Computed values

* BN (F-43m), Mg(B) center, lowest-energy configuration for each charge state: DD-r²SCAN (remark: not checked against measurements) relaxation volume ΔV_rel of the +1 charge state, Fermi energy at the valence band edge 9.9 Å^3, relaxation volume for q = +1, EF at the CBM 10.5 Å^3, lowest (most negative or least positive) strain derivative of the formation energy among defect orientations, (001) biaxial tension, charge state +1, Fermi level at the valence band maximum -430 meV/%, maximum dE_f/dε over defect orientations for biaxial tensile strain in the (001) plane, q = +1, EF at the VBM -385 meV/%, strain derivative of the defect formation energy for uniaxial stress along [110] (tensile strain positive), charge state +1, EF at the VBM, minimum over defect orientations -237 meV/%, maximum strain derivative of the defect formation energy over orientations, uniaxial tension along [110], charge state +1, Fermi level at the VBM -195 meV/%
* wurtzite GaN (P6_3mc), nearest-neighbor Li(Ga)–As(N) pair, lowest-energy configuration for each charge state: r2SCAN (remark: not checked against measurements) relaxation volume ΔV_rel of the -1 charge state, Fermi energy at the valence band edge 13.7 Å^3, relaxation volume for q = -1, EF at the CBM 8.0 Å^3, strain derivative of the defect formation energy, dE_f/dε, for biaxial tension in the (001) plane, q = -1, EF at the VBM -335 meV/%, rate of change of formation energy with axial tensile strain, stress applied along [100] only, charge -1, electron chemical potential at the valence band maximum -113 meV/%
* monoclinic ZrO2, nearest-neighbor C(O)–Al(Zr) pair, lowest-energy configuration for each charge state: DD-r²SCAN (remark: not checked against measurements) relaxation volume ΔV_rel of the +2 charge state, Fermi energy at the valence band edge 0.1 Å^3, relaxation volume for q = +2, EF at the CBM 0.7 Å^3
* θ-Al2O3 (C2/m), interstitial Pd, in the lowest form on its migration path: PBEsol (remark: a rival form or path lies close; not checked against measurements) relaxation volume ΔV_rel of the +2 charge state, Fermi energy at the valence band edge 14.3 Å^3, relaxation volume for q = +2, EF at the CBM 28.6 Å^3
* Si2N2O (Cmc21), Al on Si's site next to P on Si's site, in its lowest form at each charge: r2SCAN (remark: not checked against measurements) defect relaxation volume for q = 0 1.7 Å^3, dE_f/dε for biaxial strain in the (001) plane, tension positive, q = 0 -34 meV/%, dE_f/dε (uniaxial stress ∥ [100], tensile ε > 0, q = 0) -22 meV/%
* zinc-blende InP (F-43m), Ir(In) center, lowest-energy configuration for each charge state: r2SCAN (remark: the spin is unsure) defect relaxation volume for q = 0 -16.2 Å^3, min. slope of formation energy vs. (001) biaxial tensile strain across orientational variants of the defect, charge 0 -3 meV/%, upper bound over defect orientations of the formation energy change per unit tensile biaxial strain in the (001) plane, defect charge 0 95 meV/%, dE_f/dε for uniaxial stress ∥ [110] (ε > 0 in tension, q = 0, min. over orientations) -1 meV/%, highest slope of formation energy vs. tensile strain among defect orientations, uniaxial stress along [110], charge 0 47 meV/%
* wurtzite BeO (P63mc), vacancy of Be next to a vacancy of Be, in its lowest form at each charge: r2SCAN (remark: not checked against measurements) relaxation volume ΔV_rel of the -2 charge state, Fermi energy at the valence band edge 5.8 Å^3, relaxation volume for q = -2, EF at the CBM -10.0 Å^3, strain derivative of the defect formation energy, dE_f/dε, for biaxial tension in the (001) plane, q = -2, EF at the VBM -239 meV/%, strain derivative of the defect formation energy for uniaxial stress along [100] (tensile strain positive), charge state -2, EF at the VBM, minimum over defect orientations -91 meV/%, maximum strain derivative of the defect formation energy over orientations, uniaxial tension along [100], charge state -2, Fermi level at the VBM -89 meV/%
* monoclinic HfO2, nearest-neighbor S(O)–Lu(Hf) pair, lowest-energy configuration for each charge state: HSE06 (remark: not checked against measurements) relaxation volume ΔV_rel of the +3 charge state, Fermi energy at the valence band edge 11.7 Å^3, relaxation volume for q = +3, EF at the CBM 11.9 Å^3, strain derivative of the defect formation energy, dE_f/dε, for biaxial tension in the (001) plane, q = +3, EF at the VBM -254 meV/%, rate of change of formation energy with axial tensile strain, stress applied along [100] only, charge +3, electron chemical potential at the valence band maximum -39 meV/%